First-principles data

orthorhombic SSe₂TeZn₄ in #17, (2,2) superlattice by r²SCAN => electron effective mass m* 0.14 m_0
trigonal CuMnNaSeTe in #156, (2,2) superlattice by BEEF-vdW => net spin moment 1.00 μ_B/atom
rhombohedral Cr₃Sn₂V₃ in #155, (1,1) superlattice by SevenNet-0 (machine-learned potential) => E_form 0.02 eV atom⁻¹
rhombohedral CoNiPtSi₃ in #160 by PBEsol => E_form -0.44 eV atom⁻¹